Computed values

Y3CTe in Cmcm, (110) surface, 14.6 Å film | hybrid DFT (HSE06) (remark: doubtful: it includes the strain energy of another functional's geometry) | surface energy γ: 1.1 J/m^2
monoclinic Zr₂NiS₄ (010) surface in Cm, film thickness 3.6 Å | SG4 (remark: doubtful: it includes the strain energy of another functional's geometry) | surface energy γ: 0.8 J/m^2
Zr2TiNbN4 in P4mm, (110) surface, 8.9 Å film | hybrid DFT (HSE06) (remark: doubtful: it includes the strain energy of another functional's geometry) | surface energy γ: 1.3 J/m^2
In4GaP5 in I-4m2, (100) surface, 6.1 Å film | r2SCAN+D3(BJ) | surface energy γ: 0.9 J/m^2
Hf2Mn3Ge in P63/mmc, (10-10) surface, 4.3 Å film | DFT (PBEsol) | surface energy γ: 2.7 J/m^2
Rb4SeTe in R-3m, (11-20) surface, 8.7 Å film | DFT (r2SCAN) | surface energy γ: 0.2 J/m^2
USb in Fm-3m, (001) surface, 18.3 Å film | DFT (LDA) | surface energy γ: 0.9 J/m^2
trigonal AuAgCuIn (11-20) surface in P3m1, film thickness 7.5 Å | DFT (PBEsol) | surface energy γ: 0.7 J/m^2
monoclinic AuZn₅ (001) surface in P2₁/m, film thickness 11.3 Å | hybrid DFT (HSE06) (remark: doubtful: it includes the strain energy of another functional's geometry) | surface energy γ: 0.8 J/m^2
rhombohedral MgZrO₃ (11-20) surface in R-3, film thickness 8.0 Å | DFT (PBEsol) | surface energy γ: 1.6 J/m^2
IrB3 in P-6m2, (11-20) surface, 4.4 Å film | DFT (r2SCAN) | surface energy γ: 2.1 J/m^2
Pd5Cu4 in I4/mmm, (110) surface, 5.7 Å film | hybrid DFT (HSE06) (remark: doubtful: it includes the strain energy of another functional's geometry) | surface energy γ: 1.4 J/m^2
tetragonal Cu₃Ge (100) surface in I4/mmm, film thickness 14.7 Å | r2SCAN+SOC (remark: doubtful: it includes the strain energy of another functional's geometry) | surface energy γ: 1.3 J/m^2
AgGa2AsSe2 in I-4m2, (100) surface, 10.0 Å film | vdW-DF3-opt2 (remark: doubtful: it includes the strain energy of another functional's geometry) | surface energy γ: 0.5 J/m^2
trigonal Ti₃Co₂Cu (10-10) surface in P-3m1, film thickness 14.5 Å | BEEF-vdW (remark: doubtful: it includes the strain energy of another functional's geometry) | surface energy γ: 2.2 J/m^2
monoclinic Ni₂Cu (100) surface in C2/c, film thickness 9.5 Å | PET-OMat-S (machine-learned potential) | surface energy γ: 2.2 J/m^2
trigonal Cu₂Al₃ (11-20) surface in P-3m1, film thickness 8.2 Å | EAM (force field) | surface energy γ: 1.1 J/m^2
Rb2KAs in P63/mmc, (11-20) surface, 14.6 Å film | DFT (PBEsol) | surface energy γ: 0.3 J/m^2
cubic Na₂LiCoH₆ (110) surface in Fm-3m, film thickness 4.9 Å | hybrid DFT (HSE06) | surface energy γ: 0.6 J/m^2
WPd2Ag in P4/mmm, (110) surface, 7.9 Å film | DFT (PBEsol) | surface energy γ: 2.1 J/m^2
AlB2-type YB₂ (10-11) surface in P6/mmm, film thickness 11.4 Å | PET-MAD-S 1.6 (machine-learned potential) | surface energy γ: 2.0 J/m^2
rhombohedral SrZnO₂ (11-20) surface in R-3m, film thickness 3.8 Å | hybrid DFT (HSE06) | surface energy γ: 0.4 J/m^2
orthorhombic NaFeF₃ (100) surface in Pnma, film thickness 8.5 Å | DFT (r2SCAN) | surface energy γ: 0.6 J/m^2
tetragonal Zr₂Ni₂Sn (100) surface in P4₂/mnm, film thickness 10.5 Å | r2SCAN+rVV10 (remark: doubtful: it includes the strain energy of another functional's geometry) | surface energy γ: 2.2 J/m^2